Calculated properties

amorphous SiO2 with 4.1 OH per nm², carrying the product of O-H* + Ru(dmpd)2 → O-Ru(dmpd)* + Hdmpd, reaction Ru(dmpd)* + H2 → RuH* + Hdmpd, 1.45 nm² supercell / r²SCAN+rVV10 (remark: not checked against measurements; a spin crossing wasn't calculated; one patch of a glass that a learned potential made; the precursor's own reaction is doubtful; the slab has a lower form) / activation barrier relative to the adsorbed state: 0.36 eV / transition-state energy referenced to the reactants at infinite separation: -0.25 eV
Si(100)-(2×1) with two H per dimer, one on each dimer atom, reaction Si-H* + RuCpEt(CO)2 → Si-Et* + RuH(C5H5)(CO)2 (RuCpEt(CO)2 = dicarbonyl(cyclopentadienyl)(ethyl)ruthenium), 1.18 nm² supercell / r²SCAN+rVV10 (remark: this method missed its lab check on barriers; a lower path may exist) / activation barrier relative to the adsorbed state: 2.08 eV / transition-state energy referenced to the reactants at infinite separation: 1.57 eV